Compound	Space group	Case	Method	Computed smallest valence-to-conduction band gap at the same k-point [eV]
LaLuTa<sub>2</sub>O<sub>8</sub>	P2, No. 3	in the unit cell of YLuTa<sub>2</sub>O<sub>8</sub>	r²SCAN	4.639